Calculated properties

| compound | symmetry | functional | result |
|---|---|---|---|
| C40H28N2NiO6 | P-1 | r2SCAN+rVV10 | electrons per atom (filled shells, C 2p) 2.6; band centre from the valence band top (filled shells, C 2p) -5.69 eV; electrons per atom (filled shells, O 2p) 4.4; band centre from the valence band top (filled shells, O 2p) -4.96 eV |
| LiPaSnS4 | Imma | r2SCAN+rVV10 | electrons per atom (filled shells, Pa 6d) 2.7; electrons per atom (filled shells, Pa 5f) 1.6; band centre from the valence band top (filled shells, Pa 5f) -2.12 eV; electrons per atom (filled shells, Sn 5s) 1.9; band centre from the valence band top (filled shells, Sn 5s) -4.88 eV; electrons per atom (filled shells, Sn 5p) 1.6 |
| LiAlB2O5 | C2/c | DFT-r2SCAN | electrons per atom (filled shells, Al 3p) 0.7; band centre from the valence band top (filled shells, Al 3p) -3.51 eV; electrons per atom (filled shells, B 2p) 1.1; band centre from the valence band top (filled shells, B 2p) -4.03 eV; electrons per atom (filled shells, O 2p) 5.0; band centre from the valence band top (filled shells, O 2p) -2.41 eV |
| Fe5Ni3 | Fmmm | DFT-r2SCAN | electrons per atom (filled shells, Fe 3d) 6.7; band centre from the Fermi level (filled shells, Fe 3d) -2.88 eV; electrons per atom (filled shells, Ni 3d) 8.8; band centre from the Fermi level (filled shells, Ni 3d) -2.31 eV |
| CaZnIn3 | I4mm | DFT-r2SCAN | electrons per atom (filled shells, Zn 3d) 10; band centre from the Fermi level (filled shells, Zn 3d) -7.84 eV; electrons per atom (filled shells, In 5s) 1.2; band centre from the Fermi level (filled shells, In 5s) -5.78 eV; electrons per atom (filled shells, In 5p) 2.5; band centre from the Fermi level (filled shells, In 5p) -3.11 eV |
| La3Rh2Pd2Ge4 | Immm | DFT-r2SCAN | electrons per atom (filled shells, La 5d) 2.0; band centre from the Fermi level (filled shells, La 5d) -2.46 eV; electrons per atom (filled shells, La 4f) 0.2; band centre from the Fermi level (filled shells, La 4f) -1.69 eV; electrons per atom (filled shells, Rh 4d) 8.4; band centre from the Fermi level (filled shells, Rh 4d) -2.37 eV |
| Sr2BiCuO6 | C2/m | DFT-r2SCAN | electrons per atom (filled shells, O 2p) 5.1; band centre from the valence band top (filled shells, O 2p) -2.10 eV |
| La3Cu2In7 | R-3m | DFT-r2SCAN | electrons per atom (filled shells, La 5d) 2.2; band centre from the Fermi level (filled shells, La 5d) -1.70 eV; electrons per atom (filled shells, La 4f) 0.1; band centre from the Fermi level (filled shells, La 4f) -1.22 eV; electrons per atom (filled shells, Cu 3d) 9.7; band centre from the Fermi level (filled shells, Cu 3d) -3.20 eV |
| GeS (germanium(II) sulfide) | Imm2 | r2SCAN+rVV10 | electrons per atom (filled shells, Ge 4s) 1.8; band centre from the valence band top (filled shells, Ge 4s) -6.81 eV; electrons per atom (filled shells, Ge 4p) 2.0; electrons per atom (filled shells, S 3p) 4.4; band centre from the valence band top (filled shells, S 3p) -3.60 eV |
| KCuHfTeSe2 | P21/m | r2SCAN+rVV10 | electrons per atom (filled shells, K 3p) 6.0; band centre from the Fermi level (filled shells, K 3p) -14.95 eV; electrons per atom (filled shells, Cu 3d) 9.8; band centre from the Fermi level (filled shells, Cu 3d) -2.99 eV; electrons per atom (filled shells, Hf 5d) 2.7; electrons per atom (filled shells, Te 5s) 1.8 |
| ThPt2B2C | I4/mmm | DFT-r2SCAN | electrons per atom (filled shells, B 2p) 2.4; band centre from the Fermi level (filled shells, B 2p) -5.57 eV; electrons per atom (filled shells, C 2p) 3.3; band centre from the Fermi level (filled shells, C 2p) -4.87 eV |
| MgHfIrCu | F-43m | DFT-r2SCAN | electrons per atom (filled shells, Hf 5d) 3.3; band centre from the Fermi level (filled shells, Hf 5d) -2.92 eV; electrons per atom (filled shells, Ir 5d) 8.2; band centre from the Fermi level (filled shells, Ir 5d) -3.04 eV; electrons per atom (filled shells, Cu 3d) 9.7; band centre from the Fermi level (filled shells, Cu 3d) -3.49 eV |
| Y5In2Bi2 | Cmce | r2SCAN+rVV10 | electrons per atom (filled shells, Y 4d) 2.0; band centre from the Fermi level (filled shells, Y 4d) -2.06 eV; electrons per atom (filled shells, In 5s) 1.1; band centre from the Fermi level (filled shells, In 5s) -5.89 eV; electrons per atom (filled shells, In 5p) 2.6; band centre from the Fermi level (filled shells, In 5p) -1.78 eV |
| MnO(PO4) | C2/c | r2SCAN+U | electrons per atom (filled shells, Mn 3d) 4.7; band centre from the valence band top (filled shells, Mn 3d) -4.29 eV; electrons per atom (filled shells, P 3p) 1.0; band centre from the valence band top (filled shells, P 3p) -5.05 eV; electrons per atom (filled shells, O 2p) 4.9; band centre from the valence band top (filled shells, O 2p) -2.96 eV |
| C19H14ClCuN3O | P-1 | r2SCAN+rVV10 | electrons per atom (filled shells, N 2p) 3.4; band centre from the valence band top (filled shells, N 2p) -5.20 eV; electrons per atom (filled shells, H 1s) 0.7; band centre from the valence band top (filled shells, H 1s) -6.13 eV; electrons per atom (filled shells, Cu 3d) 9.3; band centre from the valence band top (filled shells, Cu 3d) -2.41 eV |
| Na2BePH | P21/m | DFT-r2SCAN | electrons per atom (filled shells, P 3p) 4.2; band centre from the valence band top (filled shells, P 3p) -1.22 eV; electrons per atom (filled shells, H 1s) 1.2; band centre from the valence band top (filled shells, H 1s) -4.05 eV |